Computed values

surface-hydroxylated anatase TiO2(001) (4.7 OH_t/nm²), O atom (in HO2; bonded to H and O, and to Ti of the surface; donating an H bond to O) of the adsorbed product of the step OH* + H2O2 → OOH* + H2O, 0.78 nm⁻² coverage; r2SCAN ΔSCF on r2SCAN+rVV10 geometries (remark: not checked against measurements; the real surface's full reconstruction is left out; the product may have lower forms); initial-state O 1s binding-energy shift referenced to O with H and O neighbors in gas-phase H2O2 1.41 eV
HfO2-covered Ge(001), O atom (bonded to 3 Hf at 2.06 to 2.19 Å; 3.7 Å from the defect's centre; 1.9 Å into the amorphous HfO2 from the interface) at a Ge dangling bond (backed by three Ge) (charge 0; spin moment 1 μB; 0.4 Å into the Ge from the interface) in a stack; PBEsol ΔSCF on HSE06 geometries (remark: atoms' shifts narrowly missed their lab check; one small model of the interface; includes a wider rearrangement of the stack); initial-state contribution to the O 1s core-level shift relative to the mean line position inside defect-free amorphous HfO2 -0.42 eV; O 1s binding energy shift arising from final-state effects, relative to the average line inside the amorphous HfO2 in the absence of the defect -0.25 eV
rutile GeO2, osmium at the germanium position, charge +2, atom: O with 2 Ge at 1.90 to 1.97 Å and 1 Os at 1.92 Å, 1.9 Å from the defect; r2SCAN ΔSCF (remark: such values missed their lab check); initial-state component of the oxygen 1s XPS chemical shift, referenced to the defect-free host 1.66 eV
OH-terminated α-cristobalite SiO2(101) bearing 4.9 single Si–OH groups per square nanometer, O atom (in C12H21O5Ti; bonded to O and C; one of 2 alike) of the adsorbed product of the step O-Ti(C5Me5)(OMe)2* + O3 → O-Ti(OMe)2(C5Me5O3)* (earlier: Ti(C5Me5)(OMe)3 binds at O-H and loses OMe as MeOH), 0.61 nm⁻² coverage; r2SCAN ΔSCF on r2SCAN+rVV10 geometries (remark: not checked against measurements; the product may have lower forms); O 1s BE shift due to initial-state effects (reference: O attached to one O in an isolated O3 molecule) -1.01 eV